MACE-MPA-0 (machine-learned potential) gives Na₂TaBiO₆ (R3, no. 146) ((101̄0) in-plane biaxial strain of -1.6%) an energy relative to the unstrained cell of 4.815 meV/atom and a mean in-plane stress, positive in tension of -3.755 GPa. GGA-PBEsol gives In4PAsSb2 (Pmm2) (+1% biaxial strain in the (001) plane) an energy relative to the unstrained cell of 1.255 meV/atom and a mean in-plane stress, positive in tension of 0.652 GPa. r²SCAN predicts that CsAuZnSe₂ (Cmme, no. 67) (applied [001]–[100] shear of +1.12%) has an energy relative to the unstrained cell of 0.157 meV/atom and a shear stress of 0.155 GPa. GGA-PBEsol predicts that CuAu-type copper indium sulfide ((001) in-plane biaxial strain of +0.5%) has an energy relative to the unstrained cell of 0.242 meV/atom and a mean in-plane stress, positive in tension of 0.381 GPa.